{"formula": "BN", "sg": "F-43m", "case": "vacancy of B, charge -2, spin 1/2, about C3v symmetry, nucleus: B with 4 N at 1.56 to 1.57 Å, 2.86 Å from the atom with the most spin, mean of 3 alike", "xc": "PBEsol on HSE06 geometries", "remark": "not a gapped ground state in this method", "isotropic ¹¹B hyperfine coupling a [MHz]": -1.34, "axial ¹¹B hyperfine coupling b (A∥ = a + 2b) [MHz]": 0.55, "quadrupole coupling eQVzz/h of ¹¹B [MHz]": 0.10, "net spin on the atom (in its Voronoi cell) [electrons]": -0.001}